Simulation summary

Compound  Symmetry  Case  Method  Remark  EA [eV]
tetragonal HgP$_{2}$  No. 96  (100)-oriented surface, d$_{slab}$ = 7.9 Å  DFT (PBEsol)  -  4.65
MgCdZnS3  P63mc  (10-10) surface, 10.3 Å film  DFT (PBEsol)  -  4.33
FeSO4  Pmn21  (100) surface, 5.9 Å film  DFT (PBEsol)  not the ground state  4.99
Li2OsCl6  R-3  sheet, 1 layer  r2SCAN+SOC  -  6.16